{"compound": "As-site vacancy near the interface of Al2O3 atop As-terminated GaAs(001)", "system": "6.5 Å into the GaAs from interface 1, the upper As-terminated (001) face of GaAs against Al2O3, at a site bonded to 4 Ga", "method": "TASK", "remark": "one site in one model; one charge is only metastable; the same calculation in HSE06 missed its lab check", "energy of the +3/+2 transition level relative to the valence-band edge of GaAs [eV]": -0.22, "energy of the +3/+1 transition level relative to the valence-band edge of GaAs [eV]": -0.45, "energy of the +2/+1 transition level relative to the valence-band edge of GaAs [eV]": -0.69}
{"compound": "interstitial H near the interface of HfO2 on Ga-terminated GaAs(001)", "system": "0.1 Å into the GaAs from interface 2, the lower cation-terminated (001) face of GaAs against HfO2, bonded to 1 O at charge +1, bonded to 1 Ga + 1 Hf at charge -1", "method": "HISS", "remark": "one site in one model; the same calculation in HSE06 missed its lab check", "energy of the +1/-1 transition level relative to the valence-band edge of GaAs [eV]": 1.23}